Calculations on a surface Hf atom (bonded to 6 O, and to S of the adsorbate; 2.0 Å below the adsorbate-free surface's top heavy atom) beside intact adsorbed EtSH on hydroxylated monoclinic HfO2(-111), with 2.3 terminal OH, 2.3 bridging OH and 2.3 H2O per nm² (coverage 0.76 per nm²) with HSE06 ΔSCF on r2SCAN+rVV10 geometries (remark: its lab check passed, but had no case like this; its calibration, in a metal, may not carry over; less sure for a transition metal in a compound) yield a BE(Hf 4f7/2) relative to E$_{vac}$ of the surface prior to adsorption (single-line experimental calibration) of 21.04 eV.